At the r2SCAN level, mercury titanate (HgTiO3) (P2_1/c) shows a magnetization M of 0.00 μB/atom.

At the LDA level, Sc3Hf4NbN8 (P4/mmm) shows a crystal density of 10.05 g/cm^3, a ΔE vs. competing phases of 33 meV per atom and a density of states at the Fermi energy of 0.29 per eV per atom.

At the a fit to the RPA's screening (on r2SCAN's bands) level, Sc4Se3SCl4 (P2/c) shows an inverse screening length μ of 1.23 Å⁻¹.

At the r2SCAN+rVV10 level, (AsH3)(H2S)7(As4S4)4 (P1) shows a magnetization M of 0.00 μB/atom.

According to r2SCAN+rVV10, CaSn2As2 (R-3m) has an incompressibility of 50 GPa.

At the band alignment (HSE06, as a correction to r2SCAN+rVV10) level, the (001) face of Nb(S2)(P2S6) (Cmce) shows a limiting carrier injection barrier from rutile TiO2 (HSE06) of -2.33 eV, a HSE06 hole injection barrier from rutile TiO2 of -2.33 eV and a HSE06 electron injection barrier from rutile TiO2 at the most stable facet of 1.19 eV.

At the r2SCAN0 level, ScTaSi2O8 (I-4m2) shows a volume of 10.2 Å3/atom.

At the r2SCAN+U level, Ca2Sb2O7 (Fd-3m) shows a ΔHf of -2.43 eV atom⁻¹.